DFT results

4H-SiC (P63mc) with a substitutional Al concentration of 3.0×10²¹/cm³ (6.25% of Si lattice sites), periodic neutral impurity centers of 3m symmetry, hexagonal site with a first shell of 4 C, pristine r2SCAN lattice vectors, non-SOC calculation | TASK on r2SCAN geometries (remark: not checked against measurements; another form is close in energy, and other methods may prefer it) | hole Fermi energy (E_v − E_F) with the acceptors replaced by host atoms and their holes compensated by jellium: 0.345 eV
the aqueous cleavage of the Si-Si bond of SiH2(OH)-SiH3 (a cluster model of silicon) by water, 3 further explicit waters, in pure water, an alternative to the lowest path found, associative path | ωB97M-V/C-PCM//B3LYP-D4 (remark: this method missed its lab check) | free energy of activation ΔG_act (25 °C, max. rise from reactants or any prior minimum): 116.5 kJ mol⁻¹
surface reaction HCO* → CH* + O* on the Al-terminated γ-TiAl(110) surface | harmonic transition-state theory on optB88-vdW//rev-vdW-DF2 (remark: the same calculation in rev-vdW-DF2 missed its lab check on barriers) | log10 of the forward rate constant in s⁻¹ at 200 °C: 11.2 | log10 of the forward rate constant in s⁻¹ at 300 °C: 11.5 | log10 of the forward rate constant in s⁻¹ at 400 °C: 11.8 | log10(k_rev/s⁻¹) at 300 °C, per site at unit coverages: -8.3
AlN (wurtzite), Li content 2.08% and Si content 4.17% of cation sites, zero pressure, one Al45Si2LiN48 SQS | r2SCAN+rVV10 (remark: not checked against measurements) | lattice constant a: 3.100 Å | c: 4.964 Å
Al-doped monoclinic HfO2 (P21/c) with Al on 6.25% of cation sites and charge-compensating vacancies on 1.56% of O sites, epitaxial constraint: polar phase (001), biaxial strain 0%, orientation of lowest energy for this phase, 1 SQS, Hf30Al2O63 | r2SCAN+rVV10 | volume per cation: 33.81 Å3 | mean in-plane stress (tensile positive): 0.0 GPa
gas-phase ion-pair formation e⁻ + GeH3(vinyl) → GeH3⁻ + C2H3⁺ + e⁻ | PBE0-D3(BJ)//ωB97X-D3(BJ) (remark: not checked against measurements) | 0 K thermochemical threshold energy: 10.67 eV
gaseous SnBrI2, name: bromodiiodotin | binary-encounter-Bethe (BEB) theory on Hartree-Fock orbitals with an ωB97M-V threshold (remark: not checked against measurements) | total cross section for ionization by electron impact at 70 eV: 17.5 Å² | total cross section for ionization by electron impact at 100 eV: 16.0 Å² | total cross section for ionization by electron impact at 200 eV: 11.5 Å² | total cross section for ionization by electron impact at 500 eV: 6.29 Å² | total cross section for ionization by electron impact at 1000 eV: 3.70 Å²
ion-pair production in the gas phase (e + Ga(CF3)2 → Ga(CF3)⁺ + CF3⁻ + e) | PBE0-D3(BJ)//ωB97X-D3(BJ) (remark: not checked against measurements) | 0 K thermochemical threshold energy: 7.97 eV
MoCl5_ads + SiH3_ads → MoCl4_ads + SiH3Cl_ads over Mo(321) | r2SCAN+rVV10//rev-vdW-DF2 (remark: this method puts whole depositions too far uphill) | ΔE of reaction with adsorbates at infinite separation: 0.72 eV
N(CH3)2 adlayer on Si-terminated TiSi2 (C54) (111), supercell area of 1.36 nm² | rev-vdW-DF2 | Φ(θ = 0.7 nm⁻²): 4.23 eV | average net Bader charge on each adsorbate at 0.7 nm^-2: -0.75 e | Φ(θ = 2.2 nm⁻²): 3.50 eV | average net Bader charge on each adsorbate at 2.2 nm^-2: -0.77 e | Φ(θ = 2.9 nm⁻²): 3.40 eV | average net Bader charge on each adsorbate at 2.9 nm^-2: -0.77 e
gas-phase dissociation SiH2Ph → SiH2 + Ph | r2SCAN-D4//ωB97X-D3(BJ) (remark: not checked against measurements) | bond dissociation energy at 0 K: 3.40 eV
V_O in a-In-Ga-Zn-O (In:Ga:Zn = 2:3:1) | DD-PBE0 (remark: a learned potential made the glass; not checked against measurements; in r2SCAN it would probably ionise first at most sites; a larger cell would probably lower r2SCAN's barrier at most sites) | σ(E_m,min) over sites, single vacancy hop, q = 0: 0.45 eV
TiN(111), with a full layer of O in the places of the next N, and H on one O in three, surface Ti atom (bonded to 2 O and 3 N, and to O of the adsorbate; 1.2 Å below the adsorbate-free surface's top heavy atom; one of 2 alike) beside reacted O3 (split into O (on Ti) and O2 (on Ti)), coverage 1.08 per nm² | PBEsol ΔSCF on r2SCAN+rVV10 geometries (remark: its lab check passed, but had no case like this; an idealized termination; other products may be lower) | Ti 2p3/2 binding energy shift relative to the substrate peak: 0.31 eV
amorphous InGaZnO4 of low density (5.53 g/cm³), Zn atom (bonded to 4 O at 1.88 to 2.02 Å), defect-free, quenched sample 4 | LAK on r2SCAN geometries (remark: such values missed their lab check; a learned potential made the glass) | ⁶⁷Zn NMR quadrupolar coupling parameter C_Q: -19.5 MHz
(2×1)-reconstructed Si(100) surface with each dimer atom capped by a single H, band of the umbrella of CH3 bonded to C (mixed with the wag of CH2 bonded to C and N; one mode per cell) at the reacting site after the step Si-H* + Hf(NEtMe)4 → Si-NEtMe* + HfH(NEtMe)3, 1.2 nm² surface cell | r2SCAN+rVV10 (remark: the product may have lower forms) | contrib. of named motion to band: 54 %
HfO2, o-phase, Pbca, antipolar, film constrained in plane to the (011) net of the polar phase, biaxially strained by -3%, in its own energetically favored orientation | DFT (r2SCAN) (remark: not checked against measurements) | minimum pseudocubic lattice parameter: 5.013 Å | intermediate-length cell edge in the pseudocubic setting: 5.047 Å | longest pseudocubic lattice constant: 5.089 Å